tetragonal SrZrO3 in I4/mcm, #140, -1% uniaxial deformation along [110] by DFT (PBE) => E(ε) − E(0) 1.036 meV per atom, uniaxial stress (+ tensile, − compressive) -2.363 GPa
GaBAs2 in R3m, #160 by SevenNet-l3i5 (machine-learned potential) => volume 18.5 Å^3/atom
Ba3Hf3Al2N2 in P-4m2, #115 by DFT (PBE) => volume 23.8 Å^3/atom
TaW5 in Cmmm, #65 by EAM (force field) (remark: without LO-TO splitting) => top zone-centre optical mode 226 1/cm